Compound & Case & Functional & Remark & avg. F-Zn ICOHP (added F bonded to 4 Zn, ≥1 of them over 0.6 Å above it) [eV] & Average F-Zn bond order (ICOBI) for added F bonded to 4 Zn (at least one of them more than 0.6 Å above the F) \\
\hline
fluorinated wz-ZnO(0001) (5.6 μ-F/nm²) + 3.7 adsorbed HF/nm² & 1.08 nm² cell & r2SCAN+rVV10 & a rebuilt layer, which a real surface needn't reach; from a provisional projection; the polar slab has an unscreened field & -0.88 & 0.09 \\